Formula & Space group & Case & Theory & Remark & Energy of formation [eV per atom] \\
\hline
TiTaMo2Si8 & C222 & - & PBEsol & - & -0.6 \\
intermetallic WMo5 & #10 & - & PET-OMat-S (machine-learned potential) & - & 0.0 \\
tungsten titanium selenide WTiSe4 & - & 2D sheet & PBEsol & - & -0.7 \\
indium gallium phosphide In2Ga5P7 & #44 & - & SevenNet-0 (machine-learned potential) & - & -0.4 \\
ordered CdS0.25Se0.75 & #25 & - & PET-OMat-S+D3(BJ) (machine-learned potential) & - & -0.6 \\
Cd2PS6Sb & #8 & - & PET-MAD-S 1.6+D3(BJ) (machine-learned potential) & - & -0.5 \\
hafnium zirconium tungsten nitride HfZr2W3N6 & #143 & - & r2SCAN & - & -1.2 \\
ordered TiNCl0.5Br0.5 & #160 & 2D sheet, layer number N = 1 & PET-OMat-S+D3(BJ) (machine-learned potential) & - & -1.6 \\
Zn2SnSiN4 & Pc & - & PET-OMAD-S+D3(BJ) (machine-learned potential) & - & -0.6 \\
α-sodium thioantimonate & - & - & r²SCAN+D3(BJ) & doubtful: it includes the strain energy of another functional's geometry & -1.0 \\
hafnium iron antimonide Hf6FeSb2 & #189 & - & PBE & - & -0.4 \\
ordered Al0.5In0.5P0.5As0.5 & #6 & - & PET-OMat-S+D3(BJ) (machine-learned potential) & - & -0.3 \\
GeMo2Si5V & #8 & - & SevenNet-0 (machine-learned potential) & - & -0.5 \\
thorium phosphide ThP2 & #62 & - & r2SCAN & - & -1.2 \\
indium aluminum phosphide InAl2P3 & #44 & - & r2SCAN & doubtful: it includes the strain energy of another functional's geometry & -0.6 \\
intermetallic ZrTaNbGa9 & #8 & - & PBEsol & - & -0.4 \\
In4Se3 (tetraindium triselenide) & #58 & - & LDA & - & -0.4 \\
Pt3In5Ga & I-4m2 & - & PBE & - & -0.5 \\
As2Nb3P4Ta3 & #8 & - & WC & doubtful: it includes the strain energy of another functional's geometry & -0.9 \\
SiGe3S4Se4 & P1 & - & PET-OMAD-S+D3(BJ) (machine-learned potential) & - & -0.4 \\
Fe4SbAs3S4 & P1 & - & PET-OMat-S (machine-learned potential) & - & -0.4 \\
ruthenium nickel silicide RuNi2Si6 & #71 & - & PBE & - & -0.4 \\
lithium germanide Li9Ge4 & #194 & - & PBE & - & -0.3 \\
NbS2Te6W3 & - & 2D sheet & r2SCAN & - & -0.4 \\